Simulation summary

PBEsol on HSE06 geometries run on 2H-AlN, Ge incorporated on the Al sublattice adjacent to C incorporated on the N sublattice, charge -1, spin 1/2, about Cs symmetry, nucleus: Al with 4 N at 1.88 to 1.90 Å, 5.23 Å from the atom with the most spin, mean of 2 alike (remark: this charge is never the stable one; the isotropic part lacks core polarization) finished: isotropic hyperfine parameter a for ²⁷Al = 14.1 MHz, ²⁷Al anisotropic hyperfine constant b (A∥ = a + 2b) = 0.29 MHz
r²SCAN on HSE06 geometries run on α-Al₂O₃ (space group R3̄c), missing O atom adjacent to Zn incorporated on the Al sublattice, charge 0, spin 1/2, about C1 symmetry, nucleus: Al with 5 O at 1.80 to 1.96 Å, 3.33 Å from the atom with the most spin (remark: the isotropic part lacks core polarization) finished: isotropic hyperfine parameter a for ²⁷Al = 30.5 MHz, ²⁷Al anisotropic hyperfine constant b (A∥ = a + 2b) = 5.77 MHz